Simulation summary

Sc2TaS5 [P2/c]; r2SCAN+rVV10; net magnetic moment μ: 0.0 μB per atom
cubic CoPtBe2 [Fm-3m, cubic]; r2SCAN; shear modulus G: 118 GPa; Young modulus: 293 GPa
Nb3V2Mn7 [R3m], (11-26) surface; r2SCAN; specific surface energy: 2.3 J/m2
hexagonal Be4AlC2N [P63mc, hexagonal]; HSE06; computed bandgap energy: 2.5 eV
Ca3La2Fe2Nb2As2N6S [I4/mmm]; PBEsol; computed bandgap energy: 0.0 eV
C5A3 (pentacalcium trialuminate); r2SCAN; shear modulus G: 50 GPa; Young modulus: 130 GPa
InSnSiN3 [Pmn21]; r2SCAN+rVV10; crystallographic density Dx: 5.90 g/cm³; energy above the convex hull of competing phases: 94 meV/atom; cohesive energy per atom: 4.70 eV/atom
monoclinic Ti2B2O7 [C2/m, monoclinic]; r2SCAN; ε∞ (r2SCAN): 5.31
orthorhombic HfRuB2 [Pnma, orthorhombic]; r2SCAN; net magnetic moment μ: 0.0 μB per atom
rhombohedral Mn7C [R-3, rhombohedral]; r2SCAN; formation energy from the elements: 0.0 eV/atom
triclinic YAgTa2Te6 [P-1, triclinic]; r2SCAN+rVV10; crystallographic density Dx: 7.81 g/cm³; energy above the convex hull of competing phases: 50 meV/atom; cohesive energy per atom: 4.56 eV/atom; N(EF): 0.34 per eV per atom
monoclinic TaSiO4 [C2/m, monoclinic]; r2SCAN; cell volume per atom: 14 A^3/atom
Y2Cr2S5 [Pbca]; r2SCAN+rVV10; cell volume per atom: 20 A^3/atom
orthorhombic YInTiO5 [Cmc21, orthorhombic]; r2SCAN; formation energy from the elements: -3.0 eV/atom
tetragonal Cu3SiTe [I4/mmm, tetragonal]; r2SCAN+rVV10; net magnetic moment μ: 0.0 μB per atom
monoclinic Cu3Si2Bi3 [Pm, monoclinic]; r2SCAN+rVV10; formation energy from the elements: 0.0 eV/atom